Compound	Space group	Case	Theory	Remark	⁶³Cu principal hyperfine coupling constant (smallest in magnitude) [MHz]	Middle-magnitude principal ⁶³Cu HFCC [MHz]	Principal copper-63 hyperfine component of greatest magnitude [MHz]	Core-shell contribution to the ⁶³Cu isotropic HFCC [MHz]
Si2N2O	Cmc21	Cu on Si's site, charge 0, spin 3/2, about C1 symmetry, nucleus: Cu with 1 O at 1.81 Å and 3 N at 1.87 to 1.89 Å, part of the defect and with the most spin	HSE	transition-metal guests' couplings missed their lab check; much of the isotropic part may be the PAW potential's error; the orbital term is left out, and may be large	-81.2	-157	-216	-89.4
C	Fd-3m	Cu on C's site, charge 0, spin 3/2, about Td symmetry, nucleus: Cu with 4 C at 1.79 Å, part of the defect and with the most spin	HSE	transition-metal guests' couplings missed their lab check; much of the isotropic part may be the PAW potential's error; the orbital term is left out, and may be large	-164	-164	-164	-32.3